Simulation summary

Crystal, Symmetry, Method, Remark, Result
C49 HfGe₂, -, r2SCAN meta-GGA, -, density 10.07 g/cm³; energy above competing phases -20 meV/atom; cohesive energy 5.19 eV/atom; states at Fermi level 0.26 per eV per atom
chalcopyrite ZnSiAs2, I-42d, r2SCAN meta-GGA, -, bulk modulus 77 GPa
B2 YAg(111) on fcc Au(111), -, r2SCAN+rVV10, -, work of separation 3.18 J/m²; shortest distance across 2.84 Å; contact potential -2.67 eV
Si(110) covered by Mg, -, r2SCAN meta-GGA, -, interface energy 0.586 J/m²
hexagonal La(0001) on chalcopyrite AgInTe₂(001), -, r2SCAN+rVV10, this method failed a lab check: work of separation, work of separation 2.29 J/m²
monoclinic Al₂O₃(100)/tetragonal BiOBr(001) interface, -, r2SCAN+rVV10 with HSE06 band edges, -, valence offset (film less substrate) 0.0137 eV; conduction offset (film less substrate) 3.86 eV
rhombohedral Ni₃S₂(101̄1) on monoclinic La₂Si₂O₇(001), -, r2SCAN+rVV10, this method failed a lab check: work of separation, work of separation 0.735 J/m²
C2/m Ni3Sn4(100) on Fddd Sc2Se3(001), -, r2SCAN+rVV10, -, shortest distance across 2.27 Å; interface dipole -0.258 eV